Task: estimate the MACE-MPA-0 (machine-learned potential) result for Cu2HfSe3 (No. 12).
Answer: lowest optical phonon at the zone centre (negative if imaginary) 42.55 cm⁻¹

Task: estimate the PBEsol result for Zn3Se2Te (Cc).
Answer: lowest optical phonon at the zone centre (negative if imaginary) 47.97 cm⁻¹

Q: What does PET-OMat-S (machine-learned potential) give for HfTiCu (No. 107)?
A: The lowest optical phonon at the zone centre (negative if imaginary) is 132.9 cm⁻¹.

Q: What does rVV10 give for WMoS2Se2 (No. 10)?
A: The lowest optical phonon at the zone centre (negative if imaginary) is 23.55 cm⁻¹.

Q: What does PET-OMAD-S (machine-learned potential) give for Ag2Zn8Ga (No. 12)?
A: The lowest optical phonon at the zone centre (negative if imaginary) is 55.18 cm⁻¹.

Task: estimate the PET-OMat-S+D3(BJ) (machine-learned potential) result for LiMgH3 (No. 148).
Answer: lowest optical phonon at the zone centre (negative if imaginary) 216.6 cm⁻¹

Task: estimate the SevenNet-l3i5 (machine-learned potential) result for BaIr2PdGa4 (R-3m).
Answer: lowest optical phonon at the zone centre (negative if imaginary) 53.96 cm⁻¹

Q: What does r2SCAN give for Tl2WCl4Br2 (No. 12)?
A: The lowest optical phonon at the zone centre (negative if imaginary) is -29.34 cm⁻¹.